With harmonic transition-state theory on RPBE//rev-vdW-DF2, we obtain for scission of CH2CHCC* into CHCHCC* and H* on the (011) face of PtSi terminated by Si (axes b < a < c) a log10 of the backward rate constant in s⁻¹ (300 °C, per site at unit coverages) of 0.4.
With harmonic transition-state theory on RPBE//rev-vdW-DF2, we obtain for SiI2OCH3(ads) → SiIOCH3(ads) + I(ads) on Si-terminated TaSi2(10-12) (remark: a pose with a barely broken bond is lower; the surface itself rearranges) a log10 of the backward rate constant in s⁻¹ (300 °C, per site at unit coverages) of 8.9.